DFT results

Crystal  Space group  System  Theory  Remark  Formation energy E$_{f}$ [eV]
tetragonal Ba$_{2}$Ti$_{5}$O$_{9}$ (barium titanium oxide)  P4/mmm  neutral vacancy on the barium sublattice, 32-site supercell, all Δμ = 0 relative to the elemental phases  PBEsol  -  4.7
Ge3Sb2Se2Te4  Cm  neutral Se-on-Ge antisite (site 2 of 3), 33-atom cell, from the pure elements  HSE06  doubtful: it includes the strain energy of another functional's geometry  1.2
Zn8S3Te5  Pm  neutral Zn vacancy (site 1 of 8), 32-atom cell, from the pure elements  r2SCAN+SOC  doubtful: it includes the strain energy of another functional's geometry  2.4
NbSnPt2S8  C2/m  neutral Sn-on-Pt antisite, 24-atom cell, from the pure elements  r2SCAN  doubtful: it includes the strain energy of another functional's geometry  -0.2